| Compound | Space group | Method | Atomic volume [Å^3/atom] |
|---|---|---|---|
| O$_{7}$SbSc$_{3}$ | Cmcm | r2SCAN | 11 |
| Al$_{3}$Ir$_{2}$Mg$_{2}$ | C2/m | r2SCAN | 17 |